Calculated properties

| crystal | space group | case | functional | mean O 1s binding energy with a core hole in HSE06 [eV] |
|---|---|---|---|---|
| TaW3O12(NO2) | R-3m | element: O | HSE06, with a core hole and no reference | 527.49 |
| Sn3W2O9 | P-1 | element: O | HSE06, with a core hole and no reference | 528.62 |
| Fe2Sb2O(CO2)2F14 | P1 | element: O | HSE06, with a core hole and no reference | 528.70 |
| BaZnO2 | P3121 | - | HSE06, with a core hole and no reference | 526.44 |